DFT results

Y6ScGaN8 (space group R-3m, rhombohedral) by LDA (VWN) (remark: doubtful: the gap is so narrow that the bands may be inverted) => hole effective mass mh* harmonically averaged over directions 0.452 m_0
CdHgBe3Se5 (space group Imm2), +1.2% uniaxial strain along [100] by PBE => hole effective mass mh* harmonically averaged over directions 0.286 m_0, strain energy per atom 0.766 meV per atom, σ_uniaxial (tensile > 0) 0.930 GPa
Cd4ZnTe5 (space group R3m, rhombohedral) by PBEsol => hole effective mass mh* harmonically averaged over directions 0.147 m_0, G_Hill 15.87 GPa, isotropic Young's modulus in the Voigt–Reuss–Hill (VRH) scheme 42.48 GPa, elastic tensor component C11 67.77 GPa, elastic tensor component C12 32.46 GPa
CdLa2P2Te (space group P-6m2, hexagonal) by PBE => hole effective mass mh* harmonically averaged over directions 0.498 m_0, elastic tensor component C11 60.83 GPa, elastic tensor component C12 33.76 GPa, elastic tensor component C13 33.17 GPa, elastic tensor component C33 84.40 GPa
InAl3P2As2 (space group Pm, monoclinic), +0.8% biaxial strain parallel to (001) by MS2 => hole effective mass mh* harmonically averaged over directions 0.254 m_0
Pb6SSe3Te2 (space group Pm, monoclinic) by LAK (remark: doubtful) => hole effective mass mh* harmonically averaged over directions 0.134 m_0
NaNbSe2 (space group P63/mmc, hexagonal) by r²SCAN => hole effective mass mh* harmonically averaged over directions 0.734 m_0
GaAl4P5 (space group R3m, rhombohedral), +1% biaxial strain parallel to (0001) by PBEsol => hole effective mass mh* harmonically averaged over directions 0.319 m_0, strain energy per atom 2.302 meV per atom, mean in-plane stress σ∥ (positive = tensile) 1.834 GPa